HSEsol predicts that MgInPTe [R3m] has a heat of formation of -0.59 eV atom⁻¹. r2SCAN+rVV10 gives ordered Cd₀.₅Zn₀.₅S [I4̄2d] a ρ of 4.57 g/cm³, an energy above the convex hull of competing phases of 6 meV per atom and an atomisation energy per atom of 3.15 eV atom⁻¹. GGA-PBE predicts that Pt₃Sn [I4/mmm] has a total magnetic moment per atom of 0.00 μB/atom. r²SCAN gives YPt₂GaGe [Cmme] (spin-restricted) a ρ of 11.27 g/cm³, an atomisation energy per atom of 5.45 eV atom⁻¹ and an electronic density of states at the Fermi level N(E_F) of 0.458 per eV per atom.